Ti5Zn4Al (101) surface (space group P4/mmm), 8.3 Å film by PET-OMat-S (machine-learned potential) → specific surface energy 1.78 J/m^2
InCoSb (space group F-43m), point defect In_i×, 24-atom cell, from the pure elements by r²SCAN+rVV10 → energy of formation 2.84 eV
W2Si (space group Fddd) by r²SCAN+SOC → DOS near EF (about ±0.4 eV) 0.471 states/eV per atom
BaCuAsS4 (space group I-4), point defect As_Cu×, 28-atom cell, from the pure elements by SCAN+rVV10 (remark: doubtful: it includes the strain energy of another functional's geometry) → energy of formation 0.77 eV
Y3AgAl3Ge2 (space group P-62m) by r²SCAN → DOS near EF (about ±0.2 eV) 0.413 states/eV per atom
Ti2TaSi2 (space group P4/mbm) by GGA-PBEsol → DOS near EF (about ±0.2 eV) 0.435 states/eV per atom
K3CuC4N4 (space group R3c), point defect N_C× (3-fold site), 24-atom cell by MS0 → M_tot per cell 1 μ_B, maximum atom-resolved spin moment 0.290 μ_B
TiRuFeGe (110) surface (space group F-43m), 6.2 Å film by DFT-LDA → theoretical Eg 0.00 eV
Fr4NaLi3Te4 (space group I-42m) by PET-MAD-S 1.6 (machine-learned potential) → formation enthalpy -1.18 eV/atom
HgZn2S2Se (11-20) surface (space group P3m1), 6.0 Å film by HISS+SOC → CBM depth below vacuum 3.72 eV
CuGaOS (001) surface (space group P21/c), 5.9 Å film by DFT-LDA (remark: doubtful: it includes the strain energy of another functional's geometry) → specific surface energy 0.79 J/m^2
Li2TlCl3 (space group Immm) by r²SCAN+SOC → theoretical Eg 3.74 eV